r2SCAN run on tetragonal ordered MgIn0.5Ga4.5 (P4/mmm) finished: nearest neighbours (Ga–Ga) = 2.93 Å, nearest neighbours (Mg–Ga) = 2.93 Å, nearest neighbours (In–Ga) = 2.95 Å